wurtzite ZnO, defect pair of a zinc monovacancy and a sulfur-for-oxygen substitution, charge +1, spin 1/2, about C1 symmetry, nucleus: Zn with 3 O at 1.95 to 1.96 Å and 1 S at 2.42 Å, 2.42 Å from the atom with the most spin | r²SCAN on HSE06 geometries (remark: the isotropic part lacks core polarization) | a_iso(⁶⁷Zn): -11.1 MHz | ⁶⁷Zn dipolar hyperfine coupling T (A∥ = a_iso + 2T): 1.01 MHz